First-principles data

Sr2HfTiO6 in Amm2, -2.4% biaxial strain in the (010) plane / PBEsol / direction-averaged hole mass m_h (harmonic mean): 1.221 mₑ / average in-plane stress (tensile positive): -8.450 GPa